Computed values

| Compound | Case | Method | Remark | Result |
|---|---|---|---|---|
| a free-standing (112) film of 8 cation layers cut from tetragonal (P42/nmc) HfO2 | indexed on a 3.6 × 3.6 × 5.2 Å cell, with 1 × (O replaced by NH) on each face per 36 Å² cell | HSE06 on r2SCAN+rVV10 geometries | not checked against measurements; it may have no barrier to the lower form; sensitive to the arrangement of H; only metastable; the k-mesh can miss a band edge | ionisation energy (mean of both faces) 6.25 eV; electron affinity (mean of both faces) 1.73 eV; calculated band gap (counting any surface states) 4.5 eV |
| a free-standing (110) film of 4 cation layers cut from tetragonal (P42/nmc) ZrO2 | indexed on a 3.6 × 3.6 × 5.2 Å cell, bare, held to its symmetry | r2SCAN+rVV10 | not checked against measurements; keeps its phase only while its symmetry is held; the k-mesh can miss a band edge | ionisation energy (mean of both faces) 7.36 eV; electron affinity (mean of both faces) 3.87 eV; calculated band gap (counting any surface states) 3.5 eV |
| unsupported 6-cation-layer Hf0.5Zr0.5O2 (110) slab cleaved from the monoclinic P21/c phase | Hf and Zr in alternate planes, bare | one-shot HSE06 on r2SCAN+rVV10 orbitals and geometries | not checked against measurements; the k-mesh can miss a band edge | ionisation energy (mean of both faces) 6.75 eV; electron affinity (mean of both faces) 1.47 eV; calculated band gap (counting any surface states) 5.3 eV |
| β-Ga2O3(100) slab in vacuum (2 cation layers, bulk space group C2/m) | indexed on a 12.2 × 3.0 × 5.8 Å cell, bare | HSE06 on r2SCAN+rVV10 geometries | not checked against measurements; the k-mesh can miss a band edge | ionisation energy (mean of both faces) 8.10 eV; electron affinity (mean of both faces) 4.10 eV; calculated band gap (counting any surface states) 4.0 eV |
| free-standing brookite TiO2(100) slab with 6 cation layers | indexed on a 9.2 × 5.4 × 5.1 Å cell, with 1 × (O replaced by 2 F) on each face per 28 Å² cell | r2SCAN+rVV10 | the same calculation in HSE06 missed its lab check; the k-mesh can miss a band edge | ionisation energy (from the bulk band edge, mean of both faces) 8.71 eV |
| unsupported (101) nanosheet comprising 6 cationic layers of t-HfO2 (P42/nmc) | indexed on a 3.6 × 3.6 × 5.2 Å cell, bare, doped with 1 Mg for Hf and 1 O vacancy per 45 Å² cell, dopants in the second cation layer | r2SCAN+rVV10 | not checked against measurements; the doped film is only metastable; the k-mesh can miss a band edge | ionisation energy (face near the dopants) 6.48 eV; ionisation energy (far face) 7.16 eV; electron affinity (face near the dopants) 2.45 eV; electron affinity (far face) 3.14 eV; calculated band gap (counting any surface states) 4.0 eV |